Computed values

formula & space group & case & functional & remark & result \\
\hline
monoclinic La₁₃Cs₁₁N₂Se₃S₂₀ & Pm, #6 & - & r2SCAN & - & ε_∞ (r2SCAN) 4.72 \\
orthorhombic TiTlKO₃ & Pbcm, #57 & - & r2SCAN & - & mass density 5.72 g/cc; energy relative to the most stable decomposition products 36 meV atom⁻¹; cohesive energy 5.02 eV/atom \\
tetragonal Al₂Ga₂TcRe₃Si₄ & P4mm, #99 & - & r2SCAN & - & energy relative to the most stable decomposition products -4 meV atom⁻¹ \\
orthorhombic Sc₅As₂ & Cmcm, #63 & - & PBEsol & - & cell volume per atom 20 Å^3/atom \\
monoclinic Cu₂O (dicopper oxide) & C2/m, #12 & (111̄) facet & r2SCAN+U+rVV10 & may be polar & specific surface energy 1.1 J/m^2 \\
tetragonal Hg₃Ba₅O & I4/mcm, #140 & - & r2SCAN+rVV10 & - & cell volume per atom 37 Å^3/atom \\
Na2Si6O13 & P21 & - & r2SCAN & - & ECS flatness 4.14; surface area fraction of the dominant form on the equilibrium crystal shape 70 %; weighted surface energy γ̄ (Wulff shape) 0.70 J/m^2 \\
tetragonal BeCuO₂ (201) & P4₂/mmc, #131 & - & r2SCAN+U & - & specific surface energy 1.4 J/m^2 \\
monoclinic VSrBa₂O₄N & P2₁/c, #14 & - & r2SCAN & - & computed bandgap energy 2.8 eV \\
wadsleyite (dimagnesium silicate) & Imma, #74 & (121) facet & r2SCAN & - & specific surface energy 1.7 J/m^2 \\
monoclinic LiTlBa₂Mg₄W₂O₂₄P₄ & C2, #5 & - & r2SCAN+rVV10 & - & bulk modulus B_0 84 GPa \\
HgSbAs & R3m & (0001) surface & r2SCAN+D4 & - & specific surface energy 0.2 J/m^2 \\
orthorhombic W₃Bi₂O₁₂ & Pca2₁, #29 & chlorine in an interstitial position (Clᵢ) & r2SCAN, against HSE06's band edges & - & donor ionisation energy (E_C − E_D) 1.50 eV; acceptor ionisation energy (E_A − E_V) 1.96 eV; depth of the defect's deepest level from the nearer band edge 1.50 eV \\
trigonal Pb₁₂Au₇Ba₂ & P3̄, #147 & - & r2SCAN & - & cell volume per atom 28 Å^3/atom \\
BaLaF5 & P63/mmc & - & r2SCAN+U & - & cell volume per atom 16 Å^3/atom \\
cubic Ru₈V₄Mg₃Ge & Pm3̄m, #221 & - & PBEsol & - & cell volume per atom 13 Å^3/atom \\
monoclinic LaNaSiO₄ & P2₁/c, #14 & no spin & r2SCAN & - & cell volume per atom 13 Å^3/atom \\
monoclinic ReScCu₄Cs₂Te₄Se₄ (112̄) & C2, #5 & - & r2SCAN & - & specific surface energy 0.2 J/m^2 \\
AlZr3Si2Se3 & Pmmn & - & r2SCAN & - & mass density 5.78 g/cc; energy relative to the most stable decomposition products 27 meV atom⁻¹; cohesive energy 5.32 eV/atom; D(E_F) 0.21 per eV per atom \\
TaRuSi & Pnma & (101) surface & r2SCAN & - & work function 4.4 eV \\
triclinic ZnTl₂B₂O₅ & P1, #1 & - & r2SCAN & - & net magnetization 0.0 μB/atom \\
Sn16HTe16 & I4mm & no spin & r2SCAN+rVV10 & - & computed bandgap energy 0.0 eV \\
orthorhombic ThLaGeSi₃ & Imm2, #44 & - & HSE06 & - & computed bandgap energy 0.0 eV \\
tetragonal NaMg₅Cr₄Si₅O₂₄As & I4̄c2, #120 & - & r2SCAN+U & - & cell volume per atom 10 Å^3/atom \\